1. cubic SrTiO$_{3}$ (space group #221), Li substituting for Sr: r²SCAN d$_{NN}$(Li–O) at q = +1 2.08 Å, off-center distance of the Li dopant, charge state +1 0.72 Å